HSE06 hybrid DFT predicts that HfZr5O6 (space group P-62m) has a ΔE_mix vs. P-62m ZrO and P-62m HfO of -7.234 meV/atom.